r2SCAN+rVV10 run on bare α-Al2O3(1-102), etch step *OH + *OH → *O + H2O(g) (H2O forming from OH and a neighbouring OH; once the site has reacted with 2 HCl), 1.22 nm² cell finished: O-H distance at the transition state (a bond that the reaction forms) = 1.13 Å, oxygen–hydrogen separation in the transition state for the bond that breaks = 1.38 Å, O-Al distance at the transition state (a bond that the reaction breaks, shortest of 3) = 1.86 Å, O-Al distance at the transition state (a bond that the reaction breaks, longest of 3) = 2.92 Å, lower bound for the imaginary wavenumber at the transition state = 650 cm⁻¹